Simulation summary

Calculations on an Al–B defect pair (Al_Si–B_Si) in sinoite (disilicon dinitride oxide) (charge -1, spin 1/2, about C1 symmetry, nucleus: N with 3 Si at 1.72 to 1.74 Å, 2.85 Å from the atom with the most spin) with hybrid DFT (HSE06) yield an isotropic ¹⁴N hfcc of 4.10 MHz, a ¹⁴N dipolar HFCC A_dip (A∥ = A_iso + 2A_dip) of 1.59 MHz, a ¹⁴N quadrupole coupling constant e²qQ/h of -2.22 MHz, a quadrupole asymmetry parameter of 0.19, a Voronoi atomic spin population ρ of 0.027 electrons and an integrated s spin density inside the atomic PAW sphere of 0.002 electrons.
With DFT (r2SCAN), we obtain for Os replacing Ga (Os_Ga) in zinc-blende gallium(III) phosphide (F-43m, #216) (spin state with total moment 0 μB for defect charge +1 and 1 μB for defect charge 0) (remark: such values missed their lab check) a FWHM at 0 K of the luminescence from electron capture by a centre of charge +1 of 0.14 eV and a PL FWHM (0 K, hole capture, initial charge 0) of 0.14 eV.
Calculations on an O atom (neighbours Zn at 2.15 Å (which has 4 O), In at 2.15 Å (6 O), In at 2.17 Å (6 O), In at 2.18 Å (4 O); 3.43 Å from the defect) at an O vacancy holding one H (charge 0; as H on metal; the missing O was bonded to 3 In and 1 Zn; nearest metals Zn at 1.9 Å, In at 2.0 Å, In at 2.3 Å, In at 2.6 Å and Zn at 3.7 Å) in amorphous In-Ga-Zn-O (In:Ga:Zn = 1:1:2) with HSE06 on r2SCAN geometries (remark: not checked against measurements; a learned potential made the glass; it may ionize in a larger cell; this form is never the stable one in HSE06) yield a ¹⁷O Fermi contact term of -72.3 MHz, a ¹⁷O HFC tensor principal value of least magnitude of -61.2 MHz, an intermediate-magnitude principal component of the oxygen-17 hyperfine interaction of -61.4 MHz and a ¹⁷O hyperfine principal value (largest in magnitude) of -94.3 MHz.
Calculations on atomic H adsorbed on Si-terminated Mo3Si(110) precovered with 11.8 O per nm² (1.35 nm² cell) with rev-vdW-DF2 (remark: the surface itself rearranges; the layer has a lower arrangement that the search missed) yield a nearest surface Si distance from adsorbate H of 1.50 angstrom.
With HSE06 on r2SCAN geometries, we obtain for an In atom (with a share of the trapped electrons; neighbours O at 2.15, 2.23 and 2.44 Å; H at 1.99 Å; nearest metal In at 2.95 Å; 1.55 Å from the defect) at an O vacancy with one H 2.6 Å away (charge -1; as H on metal; the missing O was bonded to 3 In; the metals nearest to the vacant site are In at 1.6 Å, In at 2.2 Å, In at 2.5 Å, In at 2.8 Å and Ga at 3.0 Å) in amorphous oxide of In and Ga in the atomic ratio 3:1 (remark: such values missed their lab check, which had only other elements; a learned potential made the glass; it may ionize in a larger cell; metals trap two of the electrons, and in HSE06 such forms are almost never as stable as charge +1) a quadrupole coupling constant C_Q of ¹¹⁵In of -336 MHz and a η (EFG) of 0.53.
With PBEsol on HSE06 geometries, we obtain for Pt replacing Ga (Pt_Ga) in alpha-gallium(III) nitride (charge +1, spin 1, about Cs symmetry, nucleus: Ga with 4 N at 1.93 to 1.96 Å, 3.18 Å from the atom with the most spin, mean of 2 alike) (remark: the ground state is unsure) a ⁶⁹Ga quadrupole coupling constant of 9.52 MHz and a Voronoi atomic spin population ρ of 0.013 electrons.
With RPBE on rescaled rev-vdW-DF2 geometries, we obtain for the Si-terminated IrSi(011) surface with one Si atom at 1.5 Å depth replaced by Pd (c > a > b cell setting) (remark: the same calculation in rev-vdW-DF2 missed its lab check on pure metals; a whole plane shifted sideways, so it may depend on the slab's size; reference state: a whole plane shifted sideways, so it may depend on the slab's size) a segregation energy ΔE_seg referenced to a like site 4.5 Å beneath the surface (negative values favour this site) of -0.41 eV.
Calculations on Cp adsorbed on Si/Ti-terminated Ti5Si3(0001) with rev-vdW-DF2 (remark: the program warned about an electronic state) yield a nearest surface Ti distance from adsorbate C of 2.33 angstrom and a max. C-C bond length (adsorbate) of 1.44 angstrom.
Calculations on Zn diffusion along the coincidence interface of Cu(111) with N-terminated TiN(111) (matched at 4:3 surface cells, rotated by 30°, TiN strained by -2.4% and -2.4%) with RPBE (remark: the same calculation in r2SCAN missed its lab check; an idealized interface) yield a relative energy of substitutional Zn, referenced to the most stable Zn state there of 0.00 eV and an energy of the Zn–vacancy pair on the Cu lattice sites above the Zn ground-state configuration there of 0.09 eV.
Calculations on Y on Hf's site next to interstitial Li in monoclinic HfO2 (P21/c) (in its lowest form at each charge) with DD-r2SCAN (remark: not checked against measurements) yield a relaxation volume ΔV_rel of the 0 charge state of 9.9 Å³, a slope of the defect formation energy versus biaxial strain in the (001) plane (tensile positive) for charge state 0 of -182 meV/% and a slope of defect formation energy vs. axial tensile strain, uniaxial stress in the [100] direction, q = 0 of -87 meV/%.
With B3LYP-D4/C-PCM, we obtain for the aqueous cleavage of the Ta-O bond of TaO(OH)2-OTaO(OH)2 (a cluster model of Ta2O5) by F⁻ (1 further explicit water, etchant at 1 mol/L, a path on which the metal first binds the new group) (remark: this method missed its lab check; the metal has fewer neighbors than in many solids, so may react far more easily than its film; the metal may hold too few waters; with so few waters the barrier may be far off; ωB97M-V's barriers on metals are below measured ones; forms with a further bridge, which can be much lower, were left out) a Gibbs free energy increase at 25 °C between the two points that define the ωB97M-V barrier of 38.9 kJ mol⁻¹.
Calculations on the band of the Si-N stretch of NH2 bonded to Si (mixed with the motion of the slab's own bonds; 3 modes per cell) at the reacting site after the step N-H* + Hf(MeCp)2Me(OMe) → N-Hf(MeCp)2(OMe)* + CH4 on β-Si3N4(0001) with NH2 and NH coverages of 6.0 and 6.0 nm⁻² (cell area 1.5 nm²) with r2SCAN+rVV10 (remark: not checked against measurements; the product may have lower forms) yield an integrated IR absorption intensity per cell, polarised along the surface normal of 5.4 km/mol.
Calculations on the reactant complex of the gas-phase ligand exchange AlH(CH3)Cl + AlH3 → AlH2Cl + AlH2(CH3) (singlet) with PW6B95-D3(BJ)//ωB97X-D3(BJ) (remark: not checked against measurements) yield a relative enthalpy ΔH at 298 K (isolated reactants taken as zero) of -139.0 kJ mol⁻¹.
Calculations on the elementary step SiH3CH3* → SiH2CH3* + H* on the Co/Si-terminated CoSi(100) surface precovered by 3.2 Me-amd nm⁻² (1.56 nm² cell, Me-amd: N,N'-dimethylacetamidinate) with rev-vdW-DF2 (remark: this method missed its lab check on clean surfaces' barriers; it may split as it lands; the layer has a lower arrangement that the search missed) yield a reaction barrier measured from the adsorbed reactant of 0.68 eV.
With rev-vdW-DF2, we obtain for the reaction N2H4* → 2 NH2* on Mo(321) precovered with 1.2 PhEt per nm² (1.67 nm² cell, PhEt: ethylbenzene) (remark: this method missed its lab check on clean surfaces' barriers) a reaction barrier measured from the adsorbed reactant of 0.15 eV and an activation energy of the reverse reaction from the separately adsorbed products of 3.70 eV.
With HISS, we obtain for a regular Si-Si bond with added H and Cl near the interface of nitrided SiO2 on Si(001) (Si side of interface 1, d = 1.2 Å) (remark: one site in one model; not checked against measurements) a passivation energy relative to molecular H2 and Cl2, E_F at Si mid-gap, negative when exothermic of -1.03 eV and a passivation reaction energy (negative if exothermic) from HCl (Fermi level at mid-gap of Si) of -0.01 eV.
With r2SCAN on HSE06 geometries, we obtain for Hf on Zr's site next to Ti on Zr's site in monoclinic ZrO2 (P21/c) (charge -1, spin 1/2, about C1 symmetry, nucleus: Zr with 7 O at 2.06 to 2.29 Å, 3.43 Å from the atom with the most spin) (remark: hardly checked against measurements for such a metal; the isotropic part lacks core polarization; in a test radical the isotropic part was over 25% off the all-electron value) a Zr-91 spin-dipolar hyperfine constant A_dip (A∥ = A_iso + 2A_dip) of -0.24 MHz.
Calculations on Sn(C3H2O4)(OH)3(H2O)⁻ (aq) (octahedral, singlet, ligand bound by 2 carboxyl O; ligand, in any protonation state: malonate) with ωB97M-V/SMD//B3LYP-D4 with 12 explicit outer waters yield a sum of IAO charges on the outer-shell water molecules of -0.28 e.
Calculations on an O atom (neighbours Zn at 1.89 Å (which has 3 O), Zn at 1.96 Å (4 O), Zn at 2.00 Å (4 O), Zn at 2.05 Å (4 O); 3.11 Å from the defect) at an O vacancy (charge 0; the missing O was bonded to 2 In and 2 Zn; nearest metals In at 1.5 Å, Zn at 1.9 Å, Zn at 2.4 Å, In at 2.5 Å and Zn at 2.9 Å) in amorphous In-Zn oxide (In:Zn = 1:2) with HSE06 on r2SCAN geometries (remark: such values missed their lab check; a learned potential made the glass; includes a lasting rearrangement of the glass) yield an electric quadrupole coupling constant C_Q of the O-17 nucleus of 2.44 MHz and a η (EFG) of 0.35.
With r2SCAN+rVV10//rev-vdW-DF2, we obtain for the cyclic adsorbate cyclo[CH2CH2CH2CHCHCH] on an Ir(100) slab (remark: the same calculation in rev-vdW-DF2 missed its lab check) an E_f (vs. CH4(g), H2(g)) of 3.88 eV.
With hybrid DFT (HSE06), we obtain for a Ca–Cu defect pair (Ca_Al–Cu_i) in sapphire (aluminium oxide) (charge -1, spin 1/2, about C3 symmetry, nucleus: O with 4 Al at 1.83 to 2.02 Å, 4.82 Å from the atom with the most spin, mean of 3 alike) (remark: this charge is never the stable one) a N_p↑ − N_p↓ in the atom's PAW sphere of 0.001 electrons.
Calculations on the aqueous cleavage of the Si-Si bond of SiH(SiH3)2-SiH3 (a cluster model of silicon) by HF2⁻ (4 further explicit waters, etchant at 1 mol/L, associative path) with ωB97M-V/SMD//B3LYP-D4 (remark: this method missed its lab check; the change with temperature is unreliable) yield a Gibbs free energy barrier at 80 °C (largest rise from the reactants or any preceding minimum) of 130.1 kJ mol⁻¹ and a log10 of the pseudo-first-order Eyring rate constant per bond in s⁻¹ at 80 °C and 1 mol/L etchant of -6.4.
With r2SCAN+rVV10 + harmonic transition-state theory on rescaled rev-vdW-DF2 geometries and vibrations, we obtain for inward diffusion of F at the Cu(100) surface (1.7 F atoms/nm², from its most stable site on the surface to that 2.15 to 4.3 Å deep) (remark: not checked against measurements; has an imaginary mode, so a lower structure may lie near; a lower route may have been missed; the saddle leads to a state with a displaced host atom) a log₁₀(k/s⁻¹) at 200 °C of -23.4, a log₁₀(k/s⁻¹) at 300 °C of -17.2 and a log₁₀(k/s⁻¹) at 400 °C of -12.8.
Calculations on a surface Ga atom (bonded to 3 O, and to N of the adsorbate; 1.1 Å below the adsorbate-free surface's top heavy atom) beside reacted SiH2(NEt2)2 (turned into C8H23N2Si (with H from the slab, on Ga and O)) on amorphous InGaZnO4 with 6.9 OH per nm² (coverage 0.43 per nm²) with r2SCAN ΔSCF on r2SCAN+rVV10 geometries (remark: its lab check passed, but had no case like this; one small patch, and a learned potential made the glass; the surface is metastable, as it has a lower form; its calibration, in a metal, may not carry over; other products may be lower) yield a Ga 2p3/2 binding energy (referenced to the vacuum level of the adsorbate-free surface, calibrated to one measured line) of 1122.18 eV.